LuRb$_2$CsI$_6$ (R3) | DFT-PBEsol (remark: without LO-TO splitting) | top zone-centre optical mode 126 1/cm
GaAl$_3$Te$_4$ (Pm$\bar{3}$m) | PET-MAD-S 1.6 (machine-learned potential) | shear sound speed (polycrystalline) 2.542 km s⁻¹ | Debye characteristic temperature from elastic data 288.8 K
Bi$_2$Ba$_3$ (R$\bar{3}$) | DFT-r2SCAN | volume per atom 47.0 Å3/atom
Sr2GeSe4 (P21/m) | DFT-PBEsol | formation energy -1.28 eV atom⁻¹
GaInAg$_2$Se$_4$ (I$\bar{4}$) | DFT-r2SCAN | D$_{calc}$ 5.619 g/cc | average nearest-neighbor distance ⟨d$_{NN}$⟩ 2.504 Å | cell length a 6.078 Å | c-axis lattice parameter 11.46 Å | Se-site bond length averaged over the 4 nearest neighbours 2.586 Å
ZnPbCs$_2$F$_6$ (Fm$\bar{3}$m) | DFT-PBEsol | effective mass of electrons 0.78 m_e
IrCuAl4 (P4/mcc) | DFT-r2SCAN | density of electronic states g(E) within roughly 0.4 eV on either side of the Fermi level 0.357 states/eV per atom | C11 107.0 GPa | C12 161.9 GPa | C13 46.70 GPa | C33 132.2 GPa | C44 42.61 GPa
Ba2AgCu (R3m), -2% biaxial strain in the (11-20) plane | MACE-MPA-0 (machine-learned potential) | E$_{strained}$ − E$_{unstrained}$ 2.747 meV/atom | mean in-plane stress (negative in compression) -0.576 GPa
Ni$_3$ZnSr$_2$Si$_4$N$_2$ (C222) | DFT-PBEsol | volume per atom 14.8 Å3/atom
ZnAu$_2$GeTe$_4$ (I$\bar{4}$2m) | DFT-r2SCAN (remark: without LO-TO splitting) | top zone-centre optical mode 209 1/cm
PdTa (P4/nmm), uniaxial strain ε = -0.8% along [100] | HISS | calculated band gap 0.00 eV
Ta3B4 (Immm) | RPA@r²SCAN | formation energy -0.81 eV atom⁻¹
VCa$_2$AsO$_7$ (Cm), uniaxial strain ε = -0.5% along [100] | DFT-r2SCAN | static dielectric constant 8.3
VBr$_2$ (P$\bar{3}$m1) | BEEF-vdW | net magnetization 1.00 Bohr magnetons per atom
Pd$_2$InAu (P4/mmm) | vdW-DF2 (remark: without LO-TO splitting) | top zone-centre optical mode 135 1/cm
Y$_4$AsBi$_2$Sb (Cmmm) | DFT-PBEsol | aggregate compressional wave velocity V$_P$ 4.055 km s⁻¹ | shear sound speed (polycrystalline) 2.319 km s⁻¹ | Debye characteristic temperature from elastic data 252.0 K
SnHgCu$_2$STe$_3$ (Cm), P = 3 GPa | DFT-r2SCAN | longest Te–X distance (X = first-shell neighbor) 2.791 Å | (V − V$_0$)/V$_0$ -4.923 %
Al$_4$MgCa (F$\bar{4}$3m) | PET-OMAD-S (machine-learned potential) | incompressibility 56 GPa
PtPdH$_6$ (R$\bar{3}$), biaxially strained by +1.6% in the (10$\bar{1}$0) plane, cell otherwise fixed | TM | density of electronic states g(E) within roughly 0.2 eV on either side of the Fermi level 0.145 states/eV per atom | E$_{strained}$ − E$_{unstrained}$ 1.038 meV/atom | mean in-plane stress (negative in compression) 2.004 GPa
ZnHgMg$_2$S$_4$ (R3m) | DFT-PBEsol | C13 43.74 GPa | C33 107.1 GPa | C44 16.35 GPa | ν$_{VRH}$ 0.358 | aggregate compressional wave velocity V$_P$ 4.623 km s⁻¹ | shear sound speed (polycrystalline) 2.173 km s⁻¹
In$_2$YKI$_6$ (R3) | PET-OMAD-S (machine-learned potential) | C44 4.56 GPa | highest Gamma-point phonon wavenumber of the calculated cell 152.4 1/cm | ν$_{VRH}$ 0.398 | aggregate compressional wave velocity V$_P$ 1.903 km s⁻¹ | shear sound speed (polycrystalline) 0.782 km s⁻¹ | Debye characteristic temperature from elastic data 74.54 K
Ga$_4$PAsSb$_2$ (R3m), P = 6 GPa | DFT-HSE06 | volume per atom 23.3 Å3/atom
ZnHg$_3$Te$_4$ (Pm), uniaxial strain ε = -1.2% along [100] | PET-MAD-S 1.6+D3(BJ) (machine-learned potential) (remark: without LO-TO splitting) | top zone-centre optical mode 180 1/cm
RuTi$_2$Si$_2$ (Immm), under biaxial strain of +1.6% in the (001) plane | DFT (LDA) | volume per atom 14.5 Å3/atom
SnSiO$_4$ (I$\bar{4}$), P = 10 GPa | DSH | calculated min. direct gap 6.619 eV
Cd5Zn (P-6m2), on the lattice of Mg5Zn | optB86b-vdW | density of electronic states g(E) within roughly 0.2 eV on either side of the Fermi level 0.384 states/eV per atom
HgCdTe$_2$ (P$\bar{4}$m2), 3:3 superlattice | DFT-PBEsol | calculated band gap 0.00 eV
Hg$_4$Be$_2$TeSe$_5$ (Cm), under biaxial strain of -3% in the (001) plane | DFT-r2SCAN | softest optical mode frequency at q = 0 (negative if unstable) 24.14 1/cm
Au2Cu3AgIn2 (C222) | SevenNet-l3i5 (machine-learned potential) | volume per atom 16.8 Å3/atom
Mg$_2$SeTe (P4/mmm), applied [100]–[001] shear of +3.38% | DFT-HSE06 | calculated min. direct gap 1.507 eV | E$_{strained}$ − E$_{unstrained}$ 3.103 meV/atom | τ 1.264 GPa
CuNiZrSi$_2$ (I$\bar{4}$m2) | DFT-r2SCAN | softest optical mode frequency at q = 0 (negative if unstable) 163.3 1/cm
Y$_3$NO$_3$ (R$\bar{3}$m) | DFT (LDA) | effective mass of electrons 0.55 m_e